Calculations on Ca3Cs2I8 (space group C2/m) with r2SCAN+rVV10 yield a formation energy of -1.8 eV/atom.
Calculations on MgTi5N6 (space group C2/m) with DFT-r2SCAN yield a formation energy of -1.8 eV/atom.
Calculations on Co3Ga2Mn3 (space group R3m) with DFT-r2SCAN yield a formation energy of -0.3 eV/atom.
Calculations on BrCuP4S3 (space group P-1) with r2SCAN+rVV10 yield a formation energy of -0.3 eV/atom.
With rev-vdW-DF2, we obtain for ZrTe5 (space group Cmcm) a formation energy of -0.5 eV/atom.
With DFT-r2SCAN, we obtain for BiRuTe (space group P2_1/c) a formation energy of -0.2 eV/atom.
Calculations on Ba4O10Si3 (space group Cmce) with r2SCANh yield a formation energy of -3.1 eV/atom.
With DFT-r2SCAN, we obtain for C15 Cr2Hf a formation energy of 0.1 eV/atom.
With DFT-r2SCAN, we obtain for Co5MgTi4 (space group R-3m) a formation energy of -0.3 eV/atom.
Calculations on BrClSr (space group Pnma) with r2SCAN+rVV10 yield a formation energy of -2.6 eV/atom.
Calculations on InNaO (space group C2/m) with DFT-r2SCAN yield a formation energy of -1.3 eV/atom.
With DFT-r2SCAN, we obtain for CuGaMg2S4 (space group I-42m) a formation energy of -1.2 eV/atom.